DFT results

Compound & Case & Functional & Remark & Isotropic ²⁹Si hyperfine coupling a [MHz] & Axial ²⁹Si hyperfine coupling b (A∥ = a + 2b) [MHz] \\
\hline
4H-carborundum & defect pair of magnesium incorporated on the silicon sublattice and vanadium incorporated on the silicon sublattice, 4H polytype, charge +1, spin 1, on the hexagonal site of Si and the quasi-cubic site of Si, about Cs symmetry, nucleus: Si with 4 C at 1.84 to 1.88 Å, 1.84 Å from the atom with the most spin, mean of 2 alike & PBEsol on HSE06 geometries & the isotropic part lacks core polarization & 8.70 & 0.25 \\
c-elemental silicon & defect pair of substitutional gold and lithium at an interstitial site, charge 0, spin 1, about C3v symmetry, nucleus: Si with 3 Si at 2.33 Å and 1 Au at 2.36 Å, 2.36 Å from the atom with the most spin & PBEsol on HSE06 geometries & the ground state is unsure; rough, as it's sensitive to the k-mesh; the isotropic part lacks core polarization & 8.89 & 0.69 \\